Calculated properties

| formula | symmetry | system | method | result |
|---|---|---|---|---|
| CBrN | P4/nmm, no. 129 | at 1.5 GPa | HSE06+D3 | computed band gap 6.3 eV |
| MnZn | P4/mmm, no. 123 | ++− spin pattern | DFT-PBEsol | computed band gap 0.0 eV |
| TiNi$_2$Si$_6$ | P$\bar{3}$m1, no. 164 | - | DFT-PBEsol | energy of formation -0.4 eV per atom |
| BaEu$_2$Cu$_6$Al$_3$ | C2/m, no. 12 | under biaxial strain of +3.6% in the (010) plane | HSE12s | net moment 1.3 μB per atom |